Calculated properties

Formula & Space group & System & Theory & Remark & Result \\
\hline
YMnRuC2 & I-4m2 & neutral Y vacancy, 25-atom cell & r²SCAN & doubtful: it relaxed to a cell whose proportions differ from the given one's by over 8% & density of states within about 0.4 eV of the Fermi level 0.354 states/eV per atom; spin polarisation near the Fermi level -35.42 %; net spin moment of the cell 11.87 μB; largest spin moment on one atom 2.714 μB \\
Au3Ag3In2 & P3m1, No. 156 & neutral vacant In site (next to 3 Ag and 6 In), calculated in a cell of 32 atoms & GGA-PBEsol & - & density of states within about 0.4 eV of the Fermi level 0.343 states/eV per atom \\
Hf8C4N & R-3m, No. 166 & O dopant on a C site (site 1 of 2), 1-in-8 replacement & r²SCAN & - & density of states within about 0.4 eV of the Fermi level 0.345 states/eV per atom \\
VP2O7 & P2_1, No. 4 & Cr dopant on a vanadium site, 1-in-4 replacement & GGA-PBEsol & - & density of states within about 0.4 eV of the Fermi level 0.308 states/eV per atom; spin polarisation near the Fermi level 96.15 %; net spin moment of the cell 5 μB; largest spin moment on one atom 2.283 μB \\
Y3Fe2B2N3 & I4/mmm & - & HSE & - & density of states within about 0.4 eV of the Fermi level 0.169 states/eV per atom; spin polarisation near the Fermi level -2.70 %; largest spin moment on one atom 2.379 μB \\
Sc3Ni7P4 & C2/m & Cu substituting for Ni (site 2 of 4), 1 in 14 & r²SCAN & - & density of states within about 0.4 eV of the Fermi level 0.546 states/eV per atom \\
Ba2MgSbO6 & Fm-3m, No. 225 & - & r²SCAN & - & density of states within about 0.4 eV of the Fermi level 0.665 states/eV per atom \\
Heusler LiNi2Ge & - & Zn dopant on a Ni site, 1-in-16 replacement & GGA-PBEsol & - & density of states within about 0.4 eV of the Fermi level 0.551 states/eV per atom \\